DFT results

GdAG garnet | an estimate of Ce³⁺'s light (r2SCAN+U ΔSCF and a learned potential's force constants) | estimated Stokes shift of the Ce³⁺ emission 0.33 eV | estimated bandwidth of each component of the Ce³⁺ emission doublet at 300 K 254 meV